formula, space group, theory, remark, formation energy per atom [eV/atom]
rhombohedral Sc3In2Ga2N7, R3m, WC, doubtful: it includes the strain energy of another functional's geometry, -1.05